{"compound": "LaRh2B2O", "space_group": "I4/mmm", "system": "+3% shear strain between [110] and [001]", "method": "r2SCAN meta-GGA", "density of states within about 0.2 eV of the Fermi energy [states/eV per atom]": 0.336, "strain energy E_s [meV/atom]": 3.289, "shear stress component [GPa]": 2.763}
{"compound": "MgAuCuSn", "space_group": "F-43m", "system": "on the lattice of MgNiCuSn", "method": "r2SCAN meta-GGA", "density of states within about 0.2 eV of the Fermi energy [states/eV per atom]": 0.206, "Fermi velocity averaged over the Fermi surface [10⁵ m/s]": 10.72, "unscreened plasma energy averaged over polarisation directions [eV]": 6.544, "ρ_0λ averaged over transport directions [10⁻¹⁶ Ω m²]": 13.47}
{"compound": "SnSi2", "space_group": "Imma", "method": "MS-B86bl", "density of states within about 0.2 eV of the Fermi energy [states/eV per atom]": 0.086}
{"compound": "orthorhombic GaZn₂AgBa", "space_group": "Imm2, no. 44", "system": "at 4 GPa", "method": "DFT-LDA", "density of states within about 0.2 eV of the Fermi energy [states/eV per atom]": 0.477}
{"compound": "tetragonal CdTi₂", "space_group": "I4/mmm, no. 139", "system": "on the lattice of Ti2Zn", "method": "SCAN", "density of states within about 0.2 eV of the Fermi energy [states/eV per atom]": 0.807, "Fermi velocity averaged over the Fermi surface [10⁵ m/s]": 3.049}
{"compound": "rhombohedral RhCoF₆", "space_group": "R3̄, no. 148", "method": "DFT-LDA", "density of states within about 0.2 eV of the Fermi energy [states/eV per atom]": 0.745, "spin polarization ratio near the Fermi energy [%]": -87.06, "maximum spin magnetic moment on a single atom [μB]": 2.801}
{"compound": "Ba2ScZrO6", "space_group": "Fm-3m", "method": "r2SCAN meta-GGA", "density of states within about 0.2 eV of the Fermi energy [states/eV per atom]": 0.703}
{"compound": "tetragonal IrRuSc₂", "space_group": "P4/mmm, no. 123", "method": "HSE06 hybrid DFT", "remark": "doubtful", "density of states within about 0.2 eV of the Fermi energy [states/eV per atom]": 0.390, "Fermi velocity averaged over the Fermi surface [10⁵ m/s]": 7.006}
{"compound": "tetragonal Pt₃Zr₅", "space_group": "P4̄m2, no. 115", "method": "HSE06 hybrid DFT", "density of states within about 0.2 eV of the Fermi energy [states/eV per atom]": 0.562, "Hill-averaged shear modulus G_H [GPa]": 61.35, "polycrystalline Young's modulus (Hill) [GPa]": 163.1, "c11 [GPa]": 239.3, "c12 [GPa]": 119.1, "c13 [GPa]": 99.82}
{"compound": "tetragonal ordered AuNiAs₀.₅P₀.₅", "space_group": "P4mm, no. 99", "method": "r2SCAN meta-GGA", "density of states within about 0.2 eV of the Fermi energy [states/eV per atom]": 0.608, "unscreened plasma energy averaged over polarisation directions [eV]": 5.575, "ω_p (basal plane) [eV]": 5.816, "intraband plasma energy for polarisation parallel to the c axis [eV]": 5.059, "ρ_0λ averaged over transport directions [10⁻¹⁶ Ω m²]": 9.458, "basal-plane ρλ [10⁻¹⁶ Ω m²]": 8.970}
{"compound": "hexagonal CuZnP", "space_group": "P6̄2m, no. 189", "method": "r2SCAN meta-GGA", "density of states within about 0.2 eV of the Fermi energy [states/eV per atom]": 0.270}
{"compound": "tetragonal PtBaTe", "space_group": "I4₁md, no. 109", "method": "DFT (PBEsol)", "density of states within about 0.2 eV of the Fermi energy [states/eV per atom]": 0.084, "Hill-averaged shear modulus G_H [GPa]": 24.59, "polycrystalline Young's modulus (Hill) [GPa]": 65.91, "c11 [GPa]": 104.4, "c12 [GPa]": 35.19, "c13 [GPa]": 54.38}
{"compound": "trigonal ZrAgSe₂", "space_group": "P3̄m1, no. 164", "method": "HISS", "density of states within about 0.2 eV of the Fermi energy [states/eV per atom]": 0.351, "Fermi velocity averaged over the Fermi surface [10⁵ m/s]": 5.981, "Hill-averaged shear modulus G_H [GPa]": 24.87, "polycrystalline Young's modulus (Hill) [GPa]": 67.31, "c11 [GPa]": 125.3, "c12 [GPa]": 52.21}
{"compound": "monoclinic SnHfSe₄", "space_group": "P2/m, no. 10", "method": "r2SCAN+D3(BJ)", "density of states within about 0.2 eV of the Fermi energy [states/eV per atom]": 0.158}
{"compound": "tetragonal Ag₃Pd₄", "space_group": "I4/mmm, no. 139", "system": "on the lattice of Au4Ag3", "method": "DFT-LDA", "density of states within about 0.2 eV of the Fermi energy [states/eV per atom]": 1.032}
{"compound": "tetragonal AlTiSb", "space_group": "P4/nmm, no. 129", "system": "on the lattice of TiGaSb", "method": "DFT-LDA", "density of states within about 0.2 eV of the Fermi energy [states/eV per atom]": 0.785}
{"compound": "monoclinic WTi₂", "space_group": "C2/m, no. 12", "method": "DFT (PBEsol)", "density of states within about 0.2 eV of the Fermi energy [states/eV per atom]": 1.517}
{"compound": "hexagonal Zr₆Ge₂Al", "space_group": "P6̄2m, no. 189", "method": "SCAN", "density of states within about 0.2 eV of the Fermi energy [states/eV per atom]": 1.039}
{"compound": "cubic In₂Rh", "space_group": "Fm3̄m, no. 225", "method": "WC", "remark": "doubtful", "density of states within about 0.2 eV of the Fermi energy [states/eV per atom]": 0.525}
{"compound": "monoclinic ordered Hf₀.₅ZrTi₀.₅N", "space_group": "Pm, no. 6", "method": "HSEsol", "density of states within about 0.2 eV of the Fermi energy [states/eV per atom]": 0.343}
{"compound": "orthorhombic PtRuO₄", "space_group": "Cmmm, no. 65", "system": "+1.2% biaxial strain in the (001) plane", "method": "DFT (PBEsol)", "density of states within about 0.2 eV of the Fermi energy [states/eV per atom]": 0.627, "strain energy E_s [meV/atom]": 3.580, "⟨σ_∥⟩ (tension positive) [GPa]": 4.497}
{"compound": "hexagonal Al₃CoRh₂Ti₃", "space_group": "P6̄2m, no. 189", "method": "HSE06 hybrid DFT", "density of states within about 0.2 eV of the Fermi energy [states/eV per atom]": 0.380, "spin polarization ratio near the Fermi energy [%]": 19.86, "maximum spin magnetic moment on a single atom [μB]": 1.181}
{"compound": "hexagonal MgBa₅", "space_group": "P6̄2m, no. 189", "method": "r2SCAN meta-GGA", "density of states within about 0.2 eV of the Fermi energy [states/eV per atom]": 1.307, "unscreened plasma energy averaged over polarisation directions [eV]": 1.720, "ω_p (basal plane) [eV]": 1.822, "intraband plasma energy for polarisation parallel to the c axis [eV]": 1.496, "ρ_0λ averaged over transport directions [10⁻¹⁶ Ω m²]": 42.75, "basal-plane ρλ [10⁻¹⁶ Ω m²]": 40.93}
{"compound": "LaNiSb2", "space_group": "P4/nmm", "method": "r2SCAN+SOC", "density of states within about 0.2 eV of the Fermi energy [states/eV per atom]": 0.633}
{"compound": "cubic Al₂CoRu", "space_group": "Fm3̄m, no. 225", "method": "MS1", "density of states within about 0.2 eV of the Fermi energy [states/eV per atom]": 0.300, "Fermi velocity averaged over the Fermi surface [10⁵ m/s]": 7.578}
{"compound": "tetragonal Ni₂B (dinickel boride)", "space_group": "I4/mcm, no. 140", "system": "at 6 GPa", "method": "AM05", "density of states within about 0.2 eV of the Fermi energy [states/eV per atom]": 0.598}
{"compound": "FeCo2PdN", "space_group": "P4/mmm", "system": "+1.12% shear strain between [110] and [001]", "method": "SCAN", "density of states within about 0.2 eV of the Fermi energy [states/eV per atom]": 0.555, "spin polarization ratio near the Fermi energy [%]": -74.88, "maximum spin magnetic moment on a single atom [μB]": 3.027}
{"compound": "ScZrNi4Al2", "space_group": "P-6m2", "method": "BLYP", "density of states within about 0.2 eV of the Fermi energy [states/eV per atom]": 0.756}
{"compound": "L12 AgPt₃", "system": "+2.4% biaxial strain in the (001) plane, other dimensions held", "method": "r2SCAN meta-GGA", "density of states within about 0.2 eV of the Fermi energy [states/eV per atom]": 0.933, "Fermi velocity averaged over the Fermi surface [10⁵ m/s]": 4.148, "strain energy E_s [meV/atom]": 24.37, "⟨σ_∥⟩ (tension positive) [GPa]": 9.623}
{"compound": "Sc2CSe", "space_group": "P63/mmc", "method": "mBEEF", "density of states within about 0.2 eV of the Fermi energy [states/eV per atom]": 0.039}
{"compound": "cubic GaIr₂Sc", "space_group": "Fm3̄m, no. 225", "system": "+1% biaxial strain in the (110) plane", "method": "rSCAN", "density of states within about 0.2 eV of the Fermi energy [states/eV per atom]": 0.106}
{"compound": "Lu6In2O", "space_group": "Fm-3m", "system": "on the lattice of Y6In2O", "method": "vdW-DF2", "density of states within about 0.2 eV of the Fermi energy [states/eV per atom]": 0.999}